Calculated properties

Experiment gives FeSi2 (β, Cmce) a refractive index of 5.6.
Task: estimate the LDA result for tetragonal iron disilicide (FeSi2) (space group P4/mmm, tetragonal).
Answer: reflectance at 589 nm 44.31 %, refractive index at 589 nm 3.966, extinction coefficient at 589 nm 1.956, refractive index at 193 nm 2.410 and extinction coefficient at 193 nm 2.745

Task: estimate the PBEsol result for monoclinic Ba2Br2CNP (space group Cm, monoclinic).
Answer: volume 29.3 Å³/atom

Q: What does PET-OMat-S (machine-learned potential) give for monoclinic AuIn3Pd (space group P2/m, monoclinic) (1 + 1 superlattice)?
A: The bulk modulus is 69 GPa.

Q: What does HSE06+D3 give for a 2D slab of boron monoselenide (BSe) (two layers, parallel, Se over B)?
A: The ionization energy is 6.03 eV.